Calculated properties

Crystal & System & Functional & Mean Mo–Cl bond distance across the interface between added atoms and substrate [Å] \\
\hline
bcc Mo(110) with 3.6 Cl atoms per nm², deposited at random and annealed & mean of 2 samples, 112 Å² surface cell & r2SCAN meta-GGA & 2.56 \\